Computed values

| compound | case | theory | remark | ²⁹Si isotropic hyperfine coupling constant [MHz] | anisotropic ²⁹Si hyperfine constant b (A∥ = a + 2b) [MHz] |
|---|---|---|---|---|---|
| 4H-SiC | Nᵢ-Cl_C associate, 4H polytype, charge -1, spin 1/2, on the hexagonal site of C, about Cs symmetry, nucleus: Si with 3 C at 1.90 Å, 1 Cl at 1.94 Å and 3 Si at 2.51 Å, with the most spin | r2SCAN on HSE06 geometries | the isotropic part lacks core polarization | -364 | -30.1 |
| Si | Te_Si-Al_Si associate, charge 0, spin 1/2, about C3v symmetry, nucleus: Si with 3 Si at 2.34 Å and 1 Te at 2.62 Å, with the most spin, mean of 3 alike | PBEsol on HSE06 geometries | the cell is far too small for this state; the isotropic part lacks core polarization | -7.57 | -6.94 |